Compound  Symmetry  Theory  n (HSE06)  HSE06 birefringence  expt.
cubic Na4Sr(CN2)3  Im-3m, No. 229  HSE06, on the structure from r²SCAN, of the electrons alone, at long wavelengths  1.709  0.000  -
orthorhombic chromium oxide (Cr2O3)  Pbca, No. 61  HSE06, on the structure from r²SCAN+U, of the electrons alone, at long wavelengths  2.316  0.041  Cr2O3 (eskolaite, R-3c): refractive index 2.5 (approximate value)
tetragonal CdZn3Si4As8  P-4, No. 81  HSE06, on the structure from r²SCANh, of the electrons alone, at long wavelengths  3.215  0.018  -
hexagonal lanthanum beryllium titanium sulfide (La3BeTiS7)  P63, No. 173  HSE06, on the structure from r²SCAN, of the electrons alone, at long wavelengths  2.548  0.083  -